DFT results

1. CoCu2(001) surface (I4/mmm), 5.5 Å slab: DFT (PBEsol) density of states N(E) averaged over approximately EF ± 0.2 eV 0.910 states/eV per atom, near-EF spin polarization -60.33 %, highest spin magnetic moment among all atomic sites 1.591 Bohr magnetons
2. MgLaYAl (F-43m): v2-sregTM density of states N(E) averaged over approximately EF ± 0.2 eV 0.644 states/eV per atom, average electron speed at the Fermi level 2.978 10⁵ m/s
3. B19 WIr(110) surface, 5.9 Å slab: HSE06 hybrid DFT density of states N(E) averaged over approximately EF ± 0.2 eV 0.521 states/eV per atom
4. InBi (indium bismuthide) (Pmmn): r2SCAN meta-GGA density of states N(E) averaged over approximately EF ± 0.2 eV 0.428 states/eV per atom, average electron speed at the Fermi level 11.04 10⁵ m/s